Calculated properties

crystal  space group  system  theory  remark  result
YNbO₄  Cmmm, no. 65  external pressure of 7.5 GPa  DFT (LDA)  -  hole mass (harmonic mean over directions) 2.167 m_e
InS  -  two-dimensional structure  GLLB-SC  -  hole mass (harmonic mean over directions) 0.618 m_e
Ga₆AlSb₇  Imm2, no. 44  external pressure of 3 GPa  DFT (LDA)  -  hole mass (harmonic mean over directions) 0.087 m_e
Pb₃HfZr₂O₉  Cmmm, no. 65  -  DFT-PBE  doubtful  hole mass (harmonic mean over directions) 0.486 m_e
SnSi6C7  R3m  -  DFT-PBE  -  hole mass (harmonic mean over directions) 0.619 m_e
Sn3V2O8  -  sheet, +1.2% biaxial strain in its plane  revPBE  -  hole mass (harmonic mean over directions) 1.586 m_e; energy relative to the unstrained cell 0.484 meV/atom; mean in-plane stress, positive in tension 0.255 N/m
HfSiO₄  Fmmm, no. 69  uniaxial strain ∥ [010]: -1.6%  DFT (r2SCAN)  doubtful  hole mass (harmonic mean over directions) 1.803 m_e
CaAl₂ZrO₆  P4/mmm, no. 123  -  DFT-PBEsol  -  hole mass (harmonic mean over directions) 0.766 m_e
ordered Cs₀.₅Rb₀.₅Cl  P4/mmm, no. 123  -  DFT-PBE  doubtful  hole mass (harmonic mean over directions) 1.701 m_e
ordered In₀.₂₅Ga₀.₅Al₀.₂₅Te  P3m1, no. 156  -  vdW-DF-cx  doubtful: the gap is so narrow that the bands may be inverted  hole mass (harmonic mean over directions) 0.195 m_e
ordered BaZr₀.₅Ti₀.₅O₃  P4/mmm, no. 123  -  DFT-PBEsol  doubtful  hole mass (harmonic mean over directions) 1.162 m_e
CsRbClI  P4mm  -  DFT-PBEsol  doubtful  hole mass (harmonic mean over directions) 1.220 m_e